DFT results

r²SCAN+rVV10 run on clean Ru(0001) surface, reaction Ru(tmm)(CO)3 → C7H5O3Ru* + H* (by C-H scission; Ru(tmm)(CO)3 = tricarbonyl(trimethylenemethane)ruthenium) at a full inhibitor layer of thiophene (bound by thiophene → C4H4S*; 2.5 per nm²), simulation cell cross-section 1.57 nm² finished: Bader charge on the reacting Ru atom in the transition state = 0.14 e, Bader charge on the reacting C atom in the transition state = -0.27 e, Bader charge on the reacting H atom in the transition state = -0.01 e